1. hydroxylated α-Al2O3(0001) slab bearing 15.3 bridging OH per square nanometer of surface, band of the O-H stretch of weakly hydrogen-bonded OH bonded to two Al (the lower in wavenumber of 2 such; one mode per cell) at the reacting site after the step O-SiMe3* + Al2Me6 → O-Al2Me5* + SiMe4 (earlier: SiMe3(NMe2) binds at O-H and loses NMe2 as HNMe2), supercell cross-section 1.4 nm²: rev-vdW-DF2 (remark: not checked against measurements; the product may have lower forms) out-of-plane IR intensity per cell 89 km/mol
2. Li substituting for Ni in amorphous Ni50Ta50, site-averaged: RPBE on r2SCAN geometries (remark: not checked against measurements; a learned potential made the glass; some hops end in hardly any well; only 2 sites gave a value; sites were chosen for an easy hop of the host's atom) migration barrier into a neighboring Ni vacancy 1.02 eV
3. dissociation of adsorbed CH3OH to adsorbed CH3 and OH on the Rh(111) surface with CH2CHCH2 preadsorbed at a coverage of 3.0 nm⁻², cell cross-section 1.01 nm^2: rev-vdW-DF2 (remark: this method missed its lab check on clean surfaces' barriers; a lower path, on which other bonds change too, may exist) Ea from the adsorbed reactant 1.95 eV, reverse Ea relative to isolated adsorbed products 2.11 eV, apparent activation energy relative to the gas-phase reactant 1.47 eV
4. HfO2/SiO2 on strained Si0.75Ge0.25(001) with the in-plane lattice constant of Si, added O atom (bonded to 1 H at 0.96 Å and 1 Si at 1.63 Å with an angle of 117°; 0.9 Å into the amorphous SiO2 from the Si0.75Ge0.25/SiO2 interface at the channel's lower face) at a Si dangling bond (backed by two Ge and one O) with added OH (charge 0; 0.4 Å into the amorphous SiO2 from the Si0.75Ge0.25/SiO2 interface at the channel's lower face) in a stack: HSE06 (remark: one small model of the interface; the alloy is an ordered stand-in) IAO-derived net atomic charge q(O) in the ground state -0.83 e
5. ZrN (Fm-3m), Sc migration by the vacancy mechanism, on Zr's site, paired with a vacancy of Zr: PBEsol on r2SCAN geometries (remark: not checked against measurements) vacancy–solute binding energy, positive for attraction 0.01 eV
6. bare Mo(110), surface Mo atom (bonded to 10 Mo, and to O of the adsorbate; 0.1 Å above the adsorbate-free surface's top heavy atom; one of 2 alike) beside intact adsorbed (3-aminopropyl)triethoxysilane, coverage 0.65 per nm²: PBEsol ΔSCF on r2SCAN+rVV10 geometries (remark: its lab check passed, but had no case like this) Mo 3d5/2 binding energy (referenced to the Fermi level, calibrated to one measured line) 227.84 eV, Mo 3d5/2 chemical shift referenced to the substrate's own Mo 3d5/2 line -0.05 eV
7. second transition state in the aqueous oxidation of the Si-H bond of Si(SiH3)3-H (a cluster model of silicon) by H2O2, 1 further explicit water, etchant at 1 mol/L, multistep oxidation; at this point: H-O forms, Si-H breaks and O-O breaks: B3LYP-D4/C-PCM interatomic distance r(Si-H) for the bond to the departing group 1.536 Å, imag. freq. (abs. value) 473 cm^-1
8. bare monoclinic HfO2(-111), Br atom (in Br3Si; bonded to Si) of reacted SiBr4 (split into Br3Si (on Hf and O) and Br (on Hf)), coverage 0.76 per nm²: r2SCAN+rVV10 (remark: other products may be lower) bromine–silicon bond length 2.18 Å, height above the topmost non-hydrogen atom of the adsorbate-free surface 2.9 Å